Q: What does r2SCAN+rVV10 give for the reaction GeH4(g) + NH2* → NH(GeH3)* + H2(g) (exchange with a surface group; the two bonds swap partners) at a surface Ga atom on GaN(0001) with co-adsorbed H on surrounding sites (H coverage of 3/4 monolayer, adjacent Ga-H group, surface supercell of 1.05 nm²) (remark: the surface rearranged as it relaxed)?
A: The length of the new Ge-N bond in the product is 1.81 Å.